Simulation summary

monoclinic Hf1 S3 Se3 Sn2 (Cm, No. 8) was studied in optB88-vdW, where its effective mass of electrons equals 0.75 m0. Within DFT-PBE, cubic Hf1 O6 Pb1 Sr1 Ti1 (F-43m, No. 216) (constrained to the BaSrHfTiO6 lattice) is found to have a calculated direct gap E_g,dir of 2.462 eV. ZnO (F-43m) was studied in DFT-PBE, where its ν_VRH equals 0.359, its polycrystalline P-wave velocity equals 5.771 km s⁻¹, its transverse sound velocity v_t of the polycrystalline aggregate equals 2.709 km s⁻¹ and its Debye temperature from elastic wave velocities equals 392.3 K. Experimentally, ZnO (P63mc) has a longitudinal speed of sound of 6.37 km/s (303 K), a transverse speed of sound of 2.72 km/s and a Debye temperature of 415 K. Experimentally, ZnO (wurtzite, P63mc) has a Poisson's ratio of 0.353 (single crystal, average computed from measured stiffnesses). Within DFT-PBE, Pb2ZrSnO6 (Pmm2) (-0.5% biaxial strain in the (001) plane) is found to have a hole effective mass m_h* harmonically averaged over directions of 0.656 m0, a strain energy of 0.536 meV atom⁻¹ and a mean biaxial stress (tension positive) of -1.073 GPa. fluorite-type PtIn2 (biaxially strained by +2% in the (001) plane) was studied in DFT-PBEsol, where its crystal density equals 10.72 g/cm3, its average nearest-neighbor distance ⟨d_NN⟩ equals 2.776 Å, its smallest first-neighbour distance of platinum equals 2.776 Å, its longest Pt–neighbour distance in the first coordination sphere equals 2.776 Å and its strain perpendicular to the (001) plane equals -2.258 %. In experiments on unstrained PtIn2 (damiaoite, Fm-3m), the density is 10.94 g/cm³. NaK3H4 (Pmmm) was studied in DFT-r2SCAN, where its crystal density equals 1.468 g/cm3, its average nearest-neighbor distance ⟨d_NN⟩ equals 2.658 Å, its unit-cell parameter a equals 3.822 Å, its unit cell dimension b equals 5.496 Å, its length of lattice vector c equals 7.773 Å and its avg. NN distance at the K site (6 neighbors) equals 2.768 Å. A sheet of Sb2Te3 (-3% biaxial strain in its plane) was studied in DFT (LDA), where its strain energy equals 15.91 meV atom⁻¹ and its avg. in-plane σ_2D (tension > 0) equals -2.913 N/m. monoclinic Co1 Pd3 Si4 (Pm, No. 6) (biaxially strained by -2.4% in the (001) plane) was studied in DFT-PBEsol, where its cell volume per atom equals 13 Å^3/atom. cubic Hf1 K1 La1 O6 Zr1 (F-43m, No. 216) was studied in DFT-PBEsol (remark: doubtful), where its effective mass of electrons equals 2.35 m0. Within DFT-PBEsol, monoclinic B3 Co4 (C2/c, No. 15) (+3% [010] uniaxial strain) is found to have a cell volume per atom of 8 Å^3/atom. hexagonal ZnS (zinc monosulfide) (P6_3mc, No. 186) (biaxially strained by +0.8% in the (0001) plane) was studied in DFT-r2SCAN, where its effective mass of electrons equals 0.19 m0. In the lab, unstrained ZnS (hexagonal (C6v)) shows an electron mass of 0.28 m_e (single crystal). Within MACE-MPA-0 (machine-learned potential), BaLa2HfO6 (P21/c) is found to have a ΔE_f of -3.4 eV/atom. Within PBE+D3(BJ), WMoSe4 (Pmmn) (-1.5% uniaxial strain along [001]) is found to have a softest optical mode frequency at q = 0 (negative if unstable) of 27.96 1/cm. orthorhombic Hf1 O8 Ti2 Zr1 (C222, No. 21) (-1.5% [010] uniaxial strain) was studied in PET-MAD-S 1.6 (machine-learned potential), where its strain energy equals 1.187 meV atom⁻¹ and its uniaxial tensile stress (negative in compression) equals -1.947 GPa. Within DFT-r2SCAN, orthorhombic Al1 Ga3 N3 Sb1 (Pmm2, No. 25) is found to have a density of states within about 0.2 eV of the Fermi energy of 0.163 states/eV per atom. Within DFT-PBEsol, orthorhombic As1 Mn2 P1 Pb2 (Pmm2, No. 25) is found to have a ΔE_f of -0.1 eV/atom.